formula & symmetry & case & method & remark & result & measured \\
\hline
tetragonal Nb2ScNaO6 & P4/mmm & - & LAK & - & theoretical band gap 0.0 eV & - \\
tetragonal ordered Sc0.25Ga0.25Al0.5N & P-42m & - & SevenNet-l3i5 (machine-learned potential) & - & formation energy -1.2 eV/atom & - \\
α-NaS & - & - & LDA & - & formation energy -0.9 eV/atom & formation enthalpy = -201.3 kJ/mol, or -1.043 eV/atom (298 K) \\
trigonal AlAsO4 & P3121 & - & PBE0@PBE & - & theoretical band gap 6.8 eV & - \\
tetragonal Ba8As4OH2 & I4/mmm & uniaxial ε_[001] = +1%, ε⊥ = 0 & PBEsol & - & theoretical band gap 0.6 eV & - \\
monoclinic Si2GeN4 & P21/m & - & GFN1-xTB (tight binding) & - & theoretical band gap 3.7 eV & - \\
Ga3Tl3S2Se4 & - & isolated sheet & PBE & doubtful & electron affinity 4.4 eV & - \\
rhombohedral ordered In0.5Al0.5Sb & R3m & - & r²SCAN & - & theoretical smallest direct gap 0.642 eV & - \\
monoclinic AlB3N4 & C2/m & - & LDA & - & theoretical smallest direct gap 2.611 eV & - \\
trigonal GaCoNa2O4 & P-3m1 & - & PBE & - & hole mass (harmonic mean over directions) 7.045 m_e & - \\
trigonal AlGa2P3 & P3m1 & under uniaxial strain of -1.2% in the [1-100] direction & HSE06@PBE & - & theoretical smallest direct gap 2.819 eV & - \\
LuAg2GaO4 & P-1 & C2/m order & PBE & - & volume 14 Å³/atom & - \\
ordered Mo0.5W0.5S2 & - & isolated sheet & LDA & - & mean distance to the nearest neighbour 2.382 Å; height between the outermost atoms 3.117 Å; lattice constant a 3.122 Å; lattice constant b 5.408 Å; mean distance from the S site to its 3 nearest neighbours 2.383 Å & - \\
In & Fm-3m & - & PBE & - & density of states within about 0.2 eV of the Fermi level 0.470 states/eV per atom; mean Fermi velocity 14.01 10⁵ m/s; shear modulus (Hill average) 2.79 GPa; Young's modulus (Hill average) 8.15 GPa; elastic constant C11 35.52 GPa; elastic constant C12 34.95 GPa & In (I4/mmm): Young's modulus = 10.4 GPa (293 K); In (face-centred tetragonal, I4/mmm): shear modulus = 3.73 GPa \\
In3AlSb4 & Cm & Cm order with 33% unlike pairs & PET-OMAD-S (machine-learned potential) & - & formation energy -0.1 eV/atom & - \\
tetragonal ordered Zn0.5Hg0.5S & P-4m2 & - & PBE & - & mean electron effective mass 0.08 m_e & - \\